{"compound": "TiFe5Si4", "space_group": "C2/m", "method": "DFT (r2SCAN)", "E_f [eV atom⁻¹]": -0.38}
{"compound": "UPS", "space_group": "Imma", "method": "DFT (r2SCAN)", "E_f [eV atom⁻¹]": -1.49}
{"compound": "AgBaScSe3", "space_group": "Cmcm", "method": "r2SCAN+rVV10", "volume [Å³ per atom]": 25.1}
{"compound": "CoNi5Pt2", "space_group": "P4/mmm", "method": "DFT (r2SCAN)", "crystallographic density D_x [g/cm^3]": 12.94, "formation energy with respect to competing phases [meV atom⁻¹]": 0, "cohesive energy [eV atom⁻¹]": 5.01, "DOS(E_F) [per eV per atom]": 1.00}